First-principles data

Crystal & Functional & Remark & E_T − E_S [kJ/mol] \\
\hline
gaseous NiH(OH)Cl2 & PBE0-D3(BJ)//ωB97X-D3(BJ) & spin-contaminated; a species has a lower, rearranged form & -0.7 \\
gaseous RuO(N(CH3)2)F3 & r²SCAN-D4//ωB97X-D3(BJ) & - & 44.9 \\